Computed values

When 1T-TiSe2 is calculated with TM, the N(E) within ~0.2 eV of EF is 0.275 states/eV per atom and the mean Fermi speed is 3.393 10⁵ m/s. We ran HSEsol on Rh3ReAs4 (Pm) (-2% biaxial strain in the (001) plane) and found that its N(E) within ~0.2 eV of EF is 0.389 states/eV per atom, its strain energy Es is 11.95 meV/atom and its mean in-plane normal stress in the tension-positive convention is -6.472 GPa. We ran PBEsol+U on rutile VO2 (P4_2/mnm, #136) and found that its N(E) within ~0.2 eV of EF is 0.550 states/eV per atom, its spin polarisation in the vicinity of the Fermi level is 100 % and its maximum atom-resolved spin moment is 1.169 Bohr magnetons. We ran LDA on the barium nickel silicide BaNi2Si (P6_3/mmc, #194) and found that its N(E) within ~0.2 eV of EF is 0.768 states/eV per atom. We ran MS2 on TaAuGa2 (P4/mmm) and found that its N(E) within ~0.2 eV of EF is 0.363 states/eV per atom and its mean Fermi speed is 5.040 10⁵ m/s. When In3BN2Sb2 (Pm, #6) is calculated with sX-LDA, the N(E) within ~0.2 eV of EF is 0.180 states/eV per atom. When ordered Ta0.25Nb0.75As0.25P0.75 (Cm, #8) (-4.5% isotropic strain within the (001) plane) is calculated with LDA, the N(E) within ~0.2 eV of EF is 0.140 states/eV per atom. We ran r2SCAN on VCo3 (I4/mmm) (remark: doubtful) and found that its N(E) within ~0.2 eV of EF is 0.943 states/eV per atom, its mean Fermi speed is 2.937 10⁵ m/s, its spin polarisation in the vicinity of the Fermi level is -60.07 % and its maximum atom-resolved spin moment is 1.462 Bohr magnetons. When the Co-Pt-Ni compound Co4Pt4Ni (I4/mmm, #139) is calculated with r2SCAN, the N(E) within ~0.2 eV of EF is 0.825 states/eV per atom, the spin polarisation in the vicinity of the Fermi level is -50.05 % and the maximum atom-resolved spin moment is 2.036 Bohr magnetons. We ran HISS on Pt5S (C2/m) and found that its N(E) within ~0.2 eV of EF is 0.566 states/eV per atom. We ran vdW-DF2 on ClI (P2_1/c, #14) and found that its N(E) within ~0.2 eV of EF is 0.550 states/eV per atom. We ran PBEsol on the scandium aluminum oxide Sc6Al2O (Fm-3m, #225) and found that its N(E) within ~0.2 eV of EF is 0.950 states/eV per atom, its G_Hill is 52.85 GPa, its Young's modulus (Voigt–Reuss–Hill average) is 131.2 GPa, its elastic constant C11 is 135.7 GPa, its elastic constant C12 is 58.83 GPa and its elastic constant C44 is 65.42 GPa. When the Hf-Pt-Ag compound Hf4Pt3Ag (Pm, #6) is calculated with r2SCAN, the N(E) within ~0.2 eV of EF is 0.495 states/eV per atom, the G_Hill is 46.21 GPa, the Young's modulus (Voigt–Reuss–Hill average) is 127.2 GPa, the Poisson's ratio (Voigt–Reuss–Hill average) is 0.377, the longitudinal wave velocity of the polycrystalline aggregate is 3.893 km s⁻¹ and the S-wave velocity of the polycrystalline material is 1.732 km s⁻¹. We ran r2SCAN on the calcium zinc oxide Ca3ZnO (Pm-3m, #221) (+2% isotropic strain within the (110) plane) and found that its N(E) within ~0.2 eV of EF is 0.550 states/eV per atom, its strain energy Es is 5.847 meV/atom and its mean in-plane normal stress in the tension-positive convention is 2.094 GPa. When the barium lanthanum cobalt oxide Ba2LaCoO6 (Fm-3m, #225) (-1% isotropic strain within the (001) plane) is calculated with PBEsol, the N(E) within ~0.2 eV of EF is 0.519 states/eV per atom, the spin polarisation in the vicinity of the Fermi level is -99.42 %, the maximum atom-resolved spin moment is 1.368 Bohr magnetons, the strain energy Es is 2.911 meV/atom and the mean in-plane normal stress in the tension-positive convention is -3.108 GPa. When the Mg-Pd-Hg compound MgPd5Hg2 (I4/mmm, #139) is calculated with r2SCAN, the N(E) within ~0.2 eV of EF is 0.170 states/eV per atom, the G_Hill is 38.37 GPa, the Young's modulus (Voigt–Reuss–Hill average) is 105.2 GPa, the elastic constant C11 is 197.6 GPa, the elastic constant C12 is 78.65 GPa and the elastic constant C13 is 130.7 GPa. We ran WC on HfNb2NiSi4 (Pm) and found that its N(E) within ~0.2 eV of EF is 0.375 states/eV per atom. We ran OFR2 on SnSeTe (C2/m, #12) (+0.5% isotropic strain within the (100) plane) (remark: doubtful: the average over energy may be far from the value at the Fermi level itself, and can even change the other way) and found that its N(E) within ~0.2 eV of EF is 0.423 states/eV per atom. We ran HISS on the Mn-Co-Sn compound MnCoSn (I4mm, #107) and found that its N(E) within ~0.2 eV of EF is 0.153 states/eV per atom, its spin polarisation in the vicinity of the Fermi level is 37.97 % and its maximum atom-resolved spin moment is 4.268 Bohr magnetons. When HfWS2Se2 (Cm, #8) is calculated with rVV10, the N(E) within ~0.2 eV of EF is 0.555 states/eV per atom, the G_Hill is 26.61 GPa, the Young's modulus (Voigt–Reuss–Hill average) is 66.01 GPa and the Poisson's ratio (Voigt–Reuss–Hill average) is 0.240. When the tungsten aluminum oxide WAlO4 (Cmmm, #65) (uniaxial [010] strain of -0.75%) is calculated with LDA, the N(E) within ~0.2 eV of EF is 0.216 states/eV per atom. We ran rev-vdW-DF2 on Hf2Zr2CN3 (R-3m, #166) and found that its N(E) within ~0.2 eV of EF is 0.298 states/eV per atom. We ran r2SCAN on Hf2O (P42/mnm) and found that its N(E) within ~0.2 eV of EF is 0.393 states/eV per atom. When the cobalt hafnium silicide Co2HfSi2 (I4/mmm, #139) (uniaxial [110] strain of +3%) is calculated with r2SCAN+rVV10, the N(E) within ~0.2 eV of EF is 0.528 states/eV per atom.